Ta$_{7}$Mo [#166]; HSE06; density of states within about 0.2 eV of the Fermi energy: 0.842 states/eV per atom
Ca$_{2}$MgHgSb$_{4}$ [#119]; SOGGA (remark: doubtful: it includes the strain energy of another functional's geometry); formation energy per atom: -0.56 eV/atom
Sn$_{2}$Pb$_{3}$S$_{2}$Se$_{3}$ [#160]; r²SCAN; computed band gap: 0.21 eV
Cr$_{7}$Ge [#200], +2% equibiaxial strain in (111), other strain components zero; r2SCAN+SOC; computed band gap: 0.00 eV
InGa$_{4}$N$_{5}$ [#8], at 1.5 GPa; r2SCAN+rVV10; m$_{h}$* (harmonic average over directions): 0.356 mₑ
Ta5Mn4Ir [P4/mmm]; HSE06; density of states within about 0.2 eV of the Fermi energy: 0.401 states/eV per atom
CsCaSbCl6 [P312], -0.5% biaxial strain in the (0001) plane; PBEsol; V/N: 35.4 Å³/atom
urea (CH$_{4}$N$_{2}$O); r2SCAN+rVV10; electron effective mass m*: 0.75 mₑ